Computed values

At the DFT-r2SCAN level, Ti3O (P-31c, no. 163) shows a mean Ti Bader volume of 14.7 Å^3 and a mean O Bader volume of 10.0 Å^3.
According to r2SCAN+rVV10, RbAgCrTe3 (P2_1/m, no. 11) has a mean Rb Bader volume of 28.5 Å^3, a mean Ag Bader volume of 20.8 Å^3, a mean Cr Bader volume of 12.3 Å^3 and a mean Te Bader volume of 39.1 Å^3.